Task: estimate the r2SCAN meta-GGA result for a Zn atom (bonded to 4 O; 3.75 Å from the defect) at an O vacancy holding one H (charge -1; as H on metal; the missing O was bonded to 2 In and 1 Ga; nearest metals Ga at 1.8 Å, In at 2.2 Å, In at 2.5 Å, Ga at 3.2 Å and In at 3.5 Å) in reduced-density amorphous InGaZnO4 (ρ = 5.24 g cm⁻³) (remark: not checked against measurements; a learned potential made the glass; metals trap two of the electrons, and in HSE06 such forms are almost never as stable as charge +1; includes a lasting rearrangement of the glass; without the cell's charged background, about 0.2 eV higher per unit of positive charge; with the core hole its sign may differ).
Answer: initial-state ΔBE(Zn 1s) vs. the Zn mean in the defect-free film 0.06 eV and Zn 1s binding energy shift in the initial-state approximation, relative to the same atom without the defect 0.07 eV